Q: What does r2SCAN give for HfZr2O6 (P-31m)?
A: The mass density is 6.735 g cm⁻³, the avg. NN distance r_NN is 2.105 Å, the a-axis lattice constant is 5.368 Å, the c-axis lattice parameter is 4.515 Å and the mean Zr-site bond distance (CN = 6) is 2.103 Å.

Q: What does r2SCAN give for MgCaBa2N8 (C2)?
A: The mass density is 3.914 g cm⁻³, the avg. NN distance r_NN is 1.623 Å, the a-axis lattice constant is 13.75 Å, the lattice constant b is 4.435 Å, the c-axis lattice parameter is 6.594 Å and the lattice angle β of the conventional cell is 107.8 degrees.

Task: estimate the r2SCAN result for CaPb2AsBr2Cl (P4/mmm).
Answer: mass density 5.416 g cm⁻³, avg. NN distance r_NN 3.006 Å, a-axis lattice constant 6.012 Å, c-axis lattice parameter 6.147 Å and mean As-site bond distance (CN = 6) 3.029 Å

Q: What does r2SCAN+rVV10 give for In2LaSbTe6 (Pm)?
A: The mass density is 5.685 g cm⁻³, the avg. NN distance r_NN is 2.862 Å, the a-axis lattice constant is 7.763 Å, the lattice constant b is 4.454 Å, the c-axis lattice parameter is 10.94 Å and the lattice angle β of the conventional cell is 104.1 degrees.

Q: What does r2SCAN give for Pb3HgSe4 (P4/mmm)?
A: The mass density is 8.396 g cm⁻³, the avg. NN distance r_NN is 2.942 Å, the a-axis lattice constant is 4.320 Å, the c-axis lattice parameter is 12.06 Å and the mean Hg-site bond distance (CN = 6) is 2.996 Å.

Task: estimate the r2SCAN result for ordered AuIn0.2Al0.8 (P4/mmm).
Answer: mass density 11.63 g cm⁻³, avg. NN distance r_NN 2.754 Å, a-axis lattice constant 3.100 Å, c-axis lattice parameter 17.94 Å and average Au-site bond length (first coordination sphere) 2.900 Å

Task: estimate the HSE06+D3 result for ScLiCl4 (P2/m).
Answer: mass density 2.287 g cm⁻³, avg. NN distance r_NN 2.480 Å, a-axis lattice constant 6.292 Å, lattice constant b 3.691 Å, c-axis lattice parameter 6.387 Å and lattice angle β of the conventional cell 108.6 degrees

Task: estimate the r2SCAN+rVV10 result for ordered MoS1.5Se0.5 (Pm).
Answer: mass density 5.316 g cm⁻³, avg. NN distance r_NN 2.426 Å, a-axis lattice constant 5.807 Å, lattice constant b 3.210 Å, c-axis lattice parameter 6.151 Å and lattice angle β of the conventional cell 90.55 degrees

Q: What does r2SCAN give for Zn3Cu2La (P6/mmm)?
A: The mass density is 7.598 g cm⁻³, the avg. NN distance r_NN is 2.670 Å, the a-axis lattice constant is 5.262 Å, the c-axis lattice parameter is 4.212 Å and the mean Cu-site bond distance (CN = 6) is 2.597 Å.

Q: What does r2SCAN give for Pt2IrV3 (C2/m)?
A: The mass density is 14.68 g cm⁻³, the avg. NN distance r_NN is 2.671 Å, the a-axis lattice constant is 8.505 Å, the lattice constant b is 3.825 Å, the c-axis lattice parameter is 5.384 Å and the lattice angle β of the conventional cell is 108.2 degrees.

Task: estimate the r2SCAN+D3(BJ) result for ordered IrSn0.5Ge0.5Se4 (P-1).
Answer: mass density 7.461 g cm⁻³, avg. NN distance r_NN 2.501 Å, a-axis lattice constant 6.029 Å, lattice constant b 7.348 Å, c-axis lattice parameter 7.474 Å and mean Sn–neighbor distance (6 nearest neighbors) 2.687 Å

Task: estimate the HSE06 result for ordered Zn0.5Cd0.5Al2O4 (C2/m).
Answer: mass density 4.909 g cm⁻³, avg. NN distance r_NN 1.865 Å, a-axis lattice constant 9.983 Å, lattice constant b 5.877 Å, c-axis lattice parameter 5.740 Å and lattice angle β of the conventional cell 123.8 degrees

Task: estimate the HSE06 result for ordered Cd0.5Hg0.25Zn0.25Se0.25S0.75 (Pmm2).
Answer: mass density 5.541 g cm⁻³, avg. NN distance r_NN 2.467 Å, a-axis lattice constant 4.135 Å, lattice constant b 8.227 Å, c-axis lattice parameter 5.866 Å and mean Se–neighbor distance (4 nearest neighbors) 2.563 Å

Q: What does r2SCAN+D3(BJ) give for Hf4Se3S5 (P3m1)?
A: The mass density is 6.553 g cm⁻³, the avg. NN distance r_NN is 2.570 Å, the a-axis lattice constant is 7.348 Å, the c-axis lattice parameter is 6.023 Å and the mean Hf-site bond distance (CN = 6) is 2.588 Å.

Q: What does r2SCAN give for AgPt5Si (P4/mmm)?
A: The mass density is 16.87 g cm⁻³, the avg. NN distance r_NN is 2.536 Å, the a-axis lattice constant is 3.924 Å, the c-axis lattice parameter is 7.105 Å and the average Pt-site bond length (first coordination sphere) is 2.681 Å.

Q: What does r2SCAN give for CuScBaSe3 (Cmcm)?
A: The mass density is 5.533 g cm⁻³, the avg. NN distance r_NN is 2.613 Å, the a-axis lattice constant is 4.061 Å, the lattice constant b is 13.93 Å, the c-axis lattice parameter is 10.25 Å and the average Se-site bond length (first coordination sphere) is 2.530 Å.

Task: estimate the r2SCAN result for SnPtSr (P4/nmm).
Answer: mass density 8.213 g cm⁻³, avg. NN distance r_NN 2.913 Å, a-axis lattice constant 4.746 Å, c-axis lattice parameter 7.207 Å and mean Pt-site bond distance (CN = 4) 2.739 Å

Task: estimate the r2SCAN result for Rh9TiZr2 (P-3m1).
Answer: mass density 10.83 g cm⁻³, avg. NN distance r_NN 2.716 Å, a-axis lattice constant 5.510 Å, c-axis lattice parameter 6.742 Å and mean Zr-site bond distance (CN = 12) 2.768 Å

Task: estimate the r2SCAN result for ZnSrBaAs2 (Cmc21).
Answer: mass density 5.061 g cm⁻³, avg. NN distance r_NN 2.834 Å, a-axis lattice constant 4.423 Å, lattice constant b 17.16 Å, c-axis lattice parameter 7.613 Å and average As-site bond length (first coordination sphere) 2.999 Å

Q: What does r2SCAN give for In2Ga3Sb3As2 (R3m)?
A: The mass density is 5.501 g cm⁻³, the avg. NN distance r_NN is 2.605 Å, the a-axis lattice constant is 4.331 Å, the c-axis lattice parameter is 53.18 Å and the mean Sb-site bond distance (CN = 4) is 2.692 Å.

Q: What does r2SCAN give for Cu5Ru (Cmmm)?
A: The mass density is 9.730 g cm⁻³, the avg. NN distance r_NN is 2.525 Å, the a-axis lattice constant is 3.681 Å, the lattice constant b is 10.63 Å, the c-axis lattice parameter is 3.652 Å and the mean Cu-site bond distance (CN = 12) is 2.562 Å.

Task: estimate the HSE06 result for HgLiCsTe2 (I-4m2).
Answer: mass density 5.753 g cm⁻³, avg. NN distance r_NN 3.099 Å, a-axis lattice constant 4.657 Å, c-axis lattice parameter 15.86 Å and mean Te-site bond distance (CN = 4) 2.873 Å

Task: estimate the HSE06 result for ordered Hg0.5Zn0.5Se (Pmc21).
Answer: mass density 6.735 g cm⁻³, avg. NN distance r_NN 2.521 Å, a-axis lattice constant 4.174 Å, lattice constant b 7.277 Å, c-axis lattice parameter 6.882 Å and mean Hg-site bond distance (CN = 4) 2.664 Å

Q: What does r2SCAN give for ordered Mg0.5Cd1.5Rh2Ge (Cm)?
A: The mass density is 8.755 g cm⁻³, the avg. NN distance r_NN is 2.553 Å, the a-axis lattice constant is 9.032 Å, the lattice constant b is 5.670 Å, the c-axis lattice parameter is 7.460 Å and the lattice angle β of the conventional cell is 114.2 degrees.

Task: estimate the PBEsol result for AlPt2Ti (Fm-3m).
Answer: mass density 12.87 g cm⁻³, avg. NN distance r_NN 2.691 Å, a-axis lattice constant 6.214 Å and mean Pt-site bond distance (CN = 8) 2.691 Å

Q: What does r2SCAN give for In3Hg2CdSb3O3 (Cm)?
A: The mass density is 5.796 g cm⁻³, the avg. NN distance r_NN is 2.211 Å, the a-axis lattice constant is 7.952 Å, the lattice constant b is 13.94 Å, the c-axis lattice parameter is 7.315 Å and the lattice angle β of the conventional cell is 116.1 degrees.

Task: estimate the r2SCAN result for IrNbGe (P-6m2).
Answer: mass density 12.85 g cm⁻³, avg. NN distance r_NN 2.617 Å, a-axis lattice constant 4.311 Å, c-axis lattice parameter 2.873 Å and mean Nb-site bond distance (CN = 14) 2.874 Å

Task: estimate the PBEsol result for NiPtMn4 (Cmmm) (remark: doubtful).
Answer: mass density 11.21 g cm⁻³, avg. NN distance r_NN 2.512 Å, a-axis lattice constant 3.582 Å, lattice constant b 11.00 Å, c-axis lattice parameter 3.560 Å and mean Mn-site bond distance (CN = 12) 2.540 Å

Task: estimate the r2SCAN result for Sn6SiC (P3m1).
Answer: mass density 5.513 g cm⁻³, avg. NN distance r_NN 2.525 Å, a-axis lattice constant 4.279 Å, c-axis lattice parameter 14.29 Å and average Sn-site bond length (first coordination sphere) 2.681 Å

Q: What does r2SCAN give for ordered CdSe0.5Te0.5 (Pmmn)?
A: The mass density is 6.927 g cm⁻³, the avg. NN distance r_NN is 2.892 Å, the a-axis lattice constant is 4.158 Å, the lattice constant b is 6.844 Å, the c-axis lattice parameter is 7.267 Å and the mean Cd-site bond distance (CN = 6) is 2.958 Å.

Task: estimate the r2SCAN result for PbGe (Imm2).
Answer: mass density 7.330 g cm⁻³, avg. NN distance r_NN 2.618 Å, a-axis lattice constant 4.479 Å, lattice constant b 14.59 Å, c-axis lattice parameter 7.759 Å and mean Pb-site bond distance (CN = 4) 2.830 Å

Q: What does r2SCAN give for Hg7Se5Te2 (R-3m)?
A: The mass density is 9.772 g cm⁻³, the avg. NN distance r_NN is 2.885 Å, the a-axis lattice constant is 4.123 Å, the c-axis lattice parameter is 71.13 Å and the mean Hg-site bond distance (CN = 6) is 2.923 Å.